At the r2SCAN level, AsPd3Sn2 (Cmc21) shows a states at the Fermi level of 0.31 per eV per atom.